Within scalar-relativistic r²SCAN, the N–Ta pair (neutral atoms, isolated) (lowest state identified, spin-unrestricted SCF) (remark: spin-contaminated, so the true ground state's may differ) is found to have a net number of unpaired spins (0.7 Å apart) of 2, a net number of unpaired spins (0.9 Å apart) of 2, a net number of unpaired spins (1.3 Å apart) of 0.00, a net number of unpaired spins (1.4 Å apart) of 0.00 and a net number of unpaired spins (1.5 Å apart) of 0.00.
S substituting for Ni at the coincidence interface of NiAl(110) with bcc Ta(110) (one solute atom per 0.70 nm², matched at 2:3 surface cells, rotated by 0°, Ta strained by 0.1% and 0.1%) was studied in GGA-PBEsol (remark: not checked against measurements; an idealized interface, with no sites tried inside the Ta; the solute relaxes over 1 Å off that site), where its segregation energy from a substitutional site in bulk NiAl (negative if bound) (most stable site) equals -2.30 eV.
hydrogen substituted on the oxygen site at the 180° domain wall on (010) in ferroelectric Pca2_1 HfO2 (DW type: tetragonal pattern conserved with no polar-layer offset, charge: +1, defect position in nonpolar parent cell: (0.25, 0.75, 0.25), site: 3-fold O, DW area per defect: 53 Å²) was studied in LDA on r²SCAN+rVV10 geometries (remark: not checked against measurements; uncorrected for its images' field, which can attract the wall), where its binding energy to the wall (positive if they attract) equals 0.037 eV and its size of its energy difference between the two domains equals 0.007 eV.
Within PBE0-D3(BJ)/SMD//B3LYP-D4 with no outer waters, the aqueous equilibrium [Sb(OH)3] + H3PO4 + H2O ⇌ [Sb(H2PO4)(OH)2(H2O)2] (ligand, in any protonation state: phosphate) (remark: not checked against measurements, and ωB97M-V/SMD's mean absolute error on binding constants is 8.1 log units) is found to have a log10 of the equilibrium constant at 25 °C of 2.0.
Within a collision-limit estimate on CCSD(T)//PBE0-D3(BJ), the gas-phase reaction P(OH)3 → P(OH)2 + OH (remark: not checked against measurements) is found to have a log10 of an upper bound on the high-pressure rate constant in s⁻¹ (200 °C) of -29.9, a log10 of an upper bound on the high-pressure rate constant in s⁻¹ (300 °C) of -21.5 and a log10 of an upper bound on the high-pressure rate constant in s⁻¹ (400 °C) of -15.5.
An In atom (neighbours O at 2.07, 2.12, 2.17, 2.27 and 2.30 Å; nearest metal Ga at 3.10 Å; 4.79 Å from the defect) at an O vacancy (charge +1; the missing O was bonded to 2 In and 1 Ga; nearest metals Ga at 1.8 Å, In at 2.5 Å, In at 2.6 Å, Ga at 2.9 Å and In at 3.6 Å) in a-In-Ga-O (cation ratio In:Ga = 3:1) was studied in LAK on r²SCAN geometries (remark: not checked against measurements; a learned potential made the glass; it may ionize in a larger cell; the isotropic part lacks core polarization; this form is never the stable one in HSE06), where its isotropic ¹¹⁵In hyperfine coupling equals 36.2 MHz, its principal ¹¹⁵In hyperfine value (smallest in size) equals 34.6 MHz, its principal ¹¹⁵In hyperfine value (middle in size) equals 35.2 MHz and its principal ¹¹⁵In hyperfine value (largest in size) equals 38.6 MHz.
The reaction C4H12NSi* + H2O → C4H13NOSi + H* at a full inhibitor layer of bis(dimethylamino)dimethylsilane (bound by SiMe2(NMe2)2 + H* → SiC4H12N* + C2H7N; 1.4 per nm²) on native copper oxide modeled as Cu2O(100) with 5.6 bridging OH nm⁻² (supercell area 1.43 nm², p_gas = 10 Pa) was studied in transition-state theory on HSE06-D3(BJ)//r²SCAN+rVV10 (remark: r2SCAN+rVV10 missed its lab check on layers' densities and losses; with estimated vibrations), where its log10 of the rate constant of the reaction from the adsorbed state in s⁻¹ (250 °C) equals -5.1.
Within ωB97M-V//ωB97X-D3(BJ), gaseous SOBr⁻ (triplet, anion of: bromooxosulfur) (remark: a ground state's spin is unsure) is found to have an electronic energy of the singlet relative to the triplet of 0.09 eV.
Bis(tert-butylimido)bis(dimethylamido)molybdenum adsorbed on a full inhibitor layer of bis(dimethylamino)dimethylsilane (bound by SiMe2(NMe2)2 + H* → SiC4H12N* + C2H7N; 2.1 per nm²), less one molecule per cell, on amorphous SiO2 with 4.1 OH/nm² (supercell area 1.45 nm², p_gas = 10 Pa) was studied in transition-state theory on ωB97M-V//r²SCAN+rVV10 (remark: not checked against measurements; one patch of a glass that a learned potential made; the reference layer relaxed to a lower form; the slab has a lower form; with estimated vibrations), where its log10 of the equilibrium fractional coverage by the intact molecule, ignoring reactions (250 °C) equals -7.1.
Within r²SCAN, Si3Ge (P-4m2) with Ga on 2.08% of the Si sites (7.5×10²⁰ cm⁻³) (ordered alloy, periodic array of neutral dopants, site beside 2 Si and 2 Ge, at the undoped r2SCAN lattice, site symmetry mm2, no spin-orbit coupling) (remark: not checked against measurements; another form is close in energy, and other methods may prefer it) is found to have a Fermi level below the valence band edge (undoped host with as many holes in rigid bands) of 0.285 eV and a density of states at the Fermi level (undoped host with as many holes in rigid bands) of 4.4e+21 per eV per cm³.
Within RPBE//rev-vdW-DF2, the reaction Al(CH3CH(CH2)CH3)2* → Al(CH3CH(CH2)CH3)* + CH3CH(CH2)CH3* on Al/Rh-terminated RhAl(110) is found to have an activation barrier from the adsorbed reactant of 0.30 eV.
Within ωB97M-V//ωB97X-D3(BJ), the gas-phase reaction Hf(N(CH3)2)3Cp + Si(OH)(NH2)3 → Hf(OSi(NH2)3)(N(CH3)2)3 + CpH (second reactant: a molecular model of a silanol on nitride; surface modeled: silicon nitride) (remark: another of the model's groups binds in the highest saddle, which may lie too low) is found to have a Eckart tunneling factor at the highest transition state (100 °C) of 3.3, a Eckart tunneling factor at the highest transition state (200 °C) of 2.1, a Eckart tunneling factor at the highest transition state (300 °C) of 1.7 and a Eckart tunneling factor at the highest transition state (400 °C) of 1.5.
A C atom (in C2H6Al; bonded to 3 H and Al; C-Al 1.99 Å) of the adsorbed product of the step O-SiMe3* + Al2Me6 → O-Al2Me5* + SiMe4 (earlier: SiMe3(NMe2) binds at O-H and loses NMe2 as HNMe2) on hydroxylated α-Al2O3(0001), with 15.3 bridging OH per nm² (coverage 0.73 per nm²) was studied in PBEsol ΔSCF on r²SCAN+rVV10 geometries (remark: its lab check passed, but had no case like this; the product may have lower forms), where its core-level C 1s binding energy (from the vacuum level of the adsorbate-free surface, calibrated to one measured line) equals 287.79 eV.
Ag_Ge in tetragonal GeO2 (most favourable atomic arrangement for each defect charge) was studied in DD-r²SCAN (remark: the supercell may bias an open shell's anisotropy; not checked against measurements), where its lowest principal value of the elastic dipole (positive if it expands the crystal) (charge -1, Fermi level at the valence band top) equals 11.5 eV, its middle principal value of the elastic dipole (positive if it expands the crystal) (charge -1, Fermi level at the valence band top) equals 18.9 eV and its highest principal value of the elastic dipole (positive if it expands the crystal) (charge -1, Fermi level at the valence band top) equals 21.9 eV.
A Ga atom (bonded to 4 O; 3.94 Å from the defect) at interstitial H (charge -1; as a hydroxyl; nearest metals Zn at 2.4 Å, Ga at 2.4 Å, Ga at 2.9 Å, Ga at 3.1 Å and Ga at 3.6 Å) in amorphous Ga-Zn oxide (Ga:Zn = 5:1) was studied in HSE06 on r²SCAN geometries (remark: such values missed their lab check; a learned potential made the glass; metals trap two of the electrons, and in HSE06 such forms are almost never as stable as charge +1; includes a lasting rearrangement of the glass), where its quadrupole coupling C_Q of ⁷¹Ga equals -17.3 MHz.
gaseous Ta(OMe)5⁻ (doublet, anion of: pentamethoxotantalum) was studied in ωB97X-D3(BJ) (remark: the ion is at best metastable), where its shortest Ta-O distance (center to ligand) equals 1.960 Å, its longest Ta-O distance (center to ligand) equals 2.052 Å, its smallest O-Ta-O angle equals 88 degrees and its largest O-Ta-O angle equals 178 degrees.
Within ωB97M-V//ωB97X-D3(BJ), gas-phase cleavage of Cd(OH)2⁺ into Cd(OH) and OH with charge retention on OH (remark: not checked against measurements) is found to have a dissociation energy at 0 K of 6.15 eV.
Within PBEsol on HSE06 geometries, H_i-H_i in monoclinic ZrO2 (charge -1, spin 1/2, about C1 symmetry, nucleus: O with 4 Zr at 2.15 to 2.28 Å, 2.16 Å from the atom with the most spin) (remark: this charge is never the stable one) is found to have an isotropic ¹⁷O hyperfine coupling a of 1.85 MHz, an axial ¹⁷O hyperfine coupling b (A∥ = a + 2b) of -5.35 MHz, a quadrupole coupling eQVzz/h of ¹⁷O of 0.37 MHz and a net spin on the atom (in its Voronoi cell) of 0.061 electrons.
Within r²SCAN+rVV10, the antipolar Pbca phase of ZrO2 with Yb substituted on 12.5% of the cation sites and 3.12% of the O sites vacant for charge compensation (zero stress, one Zr28Yb4O62 special quasirandom structure (SQS)) is found to have a mean Bader charge of Yb of 2.22 e, a mean Bader charge of Zr of 2.68 e and a mean Bader charge of O of -1.35 e.
an O vacancy with added N near the interface of amorphous HfO2 on amorphous In2O3 (1.3 Å into the amorphous In2O3 from interface 1) was studied in r²SCAN (remark: one site in one model; a nearby site is lower; a lower state of another sort isn't counted; a lower structure may be missing; includes a wider rearrangement of the stack; not checked against measurements), where its binding energy (positive if bound) relative to a free N atom (charge +2 before and after) equals 2.09 eV.
Within ωB97M-V//ωB97X-D3(BJ), the gas-phase ion-pair formation e⁻ + InCl2(dmp) → InCl(dmp)⁺ + Cl⁻ + e⁻ (dmp: 3-dimethylaminopropyl) (remark: not checked against measurements) is found to have a thermochemical threshold energy at 0 K of 6.51 eV.
Within optB86b-vdW, a 5-layer stack of MoS2 in AbA CaC BcB CaC AcA stacking (stacking written from the bottom layer up, anion sites capitalized) (remark: not checked against measurements) is found to have a lattice constant (fixed at the lone layer's) of 3.161 Å, an interlayer binding energy (per interface) of 25.26 meV/Å², an electrostatic potential step (vacuum above minus below) of 59.4 mV and an out-of-plane 2D polarization (positive upward) of 0.526 pC/m.
V_O in ordered Hf0.5Zr0.5O2 (Pc) (atomically ordered alloy, global-minimum geometry for each charge state q) was studied in r²SCAN (remark: the supercell may bias an open shell's anisotropy; not checked against measurements), where its lowest principal value of the elastic dipole (positive if it expands the crystal) (charge +1, Fermi level at the valence band top) equals -4.1 eV, its middle principal value of the elastic dipole (positive if it expands the crystal) (charge +1, Fermi level at the valence band top) equals -1.4 eV and its highest principal value of the elastic dipole (positive if it expands the crystal) (charge +1, Fermi level at the valence band top) equals 1.2 eV.
Within ωB97M-V//PBE0-D3(BJ), the gas-phase reaction Sn(triaz)2 → Sn(triaz) + triaz (triaz: 1,3-diisopropyltriazenido) (remark: not checked against measurements) is found to have a bond dissociation enthalpy at 298 K of 297.5 kJ/mol, a Gibbs energy of reaction at 298 K and 1 bar of 229 kJ/mol, a Gibbs energy of reaction at 500 K and 1 bar of 180 kJ/mol and a Gibbs energy of reaction at 700 K and 1 bar of 131 kJ/mol.
Within r²SCAN, a Zn atom (bonded to 3 O and 1 H; to 4 O without the defect; 1.94 Å from the defect) at an O vacancy holding one H (charge +1; as H on metal; the missing O was bonded to 1 Ga and 2 Zn; nearest metals Ga at 1.8 Å, Zn at 2.1 Å, Zn at 2.8 Å, In at 3.1 Å and Ga at 3.7 Å) in low-density amorphous structure of InGaZnO4 at 4.75 grams per cubic centimetre (remark: such values missed their lab check; a learned potential made the glass) is found to have a quadrupole coupling C_Q of ⁶⁷Zn of 33.0 MHz and a field-gradient asymmetry η of 0.32.
wurtzite-structure GaN with 33.3% of its cation sites occupied by Sb (zero stress, one Ga32Sb16N48 special quasirandom structure (SQS)) was studied in r²SCAN+rVV10, where its mean Bader charge of Ga equals 1.64 e, its mean Bader charge of Sb equals 1.51 e and its mean Bader charge of N equals -1.60 e.
the reactant complex of the gas-phase addition MoOCl3 + H2O → Mo(OH)2Cl3 (doublet) was studied in ωB97M-V//ωB97X-D3(BJ) (remark: not checked against measurements), where its enthalpy at 298 K relative to the separated reactants equals -91.2 kJ/mol.
the dissociation of Al(N(CH3)2)3I* into Al(N(CH3)2)2I* and N(CH3)2* on Al-terminated Al3Ti(110) was studied in optB88-vdW//rev-vdW-DF2 (remark: the same calculation in rev-vdW-DF2 missed its lab check), where its activation barrier from the adsorbed reactant equals 0.47 eV.
aqueous [VCl(OH)2(H2O)3] (octahedral, triplet) was studied in B3LYP-D4/C-PCM with no outer waters, where its highest harmonic wavenumber equals 3832 cm-1.
Within HSE06 on r²SCAN geometries, an In atom (bonded to 6 O at 2.10 to 2.32 Å) (the lower in coupling of 2 such) in amorphous oxide with a metal composition of In:Ga:Zn = 4:2:3 (melt-quench model no. 5, without defects) (remark: such values missed their lab check, which had only other elements; a learned potential made the glass) is found to have a quadrupole coupling C_Q of ¹¹⁵In of -205 MHz.
Within ωB97M-V//ωB97X-D3(BJ), the gas-phase ion-pair formation e⁻ + SiMe3(SMe) → SiMe2(SMe)⁺ + CH3⁻ + e⁻ (remark: not checked against measurements) is found to have a thermochemical threshold energy at 0 K of 9.79 eV.
W_Ga in wurtzite GaN (spin state with total moment 0 μB for defect charge +3 and 1 μB for defect charge +2) was studied in HSE (remark: such values missed their lab check), where its emission width at 0 K (electron capture at charge +3) equals 0.43 eV and its emission width at 0 K (hole capture at charge +2) equals 0.45 eV.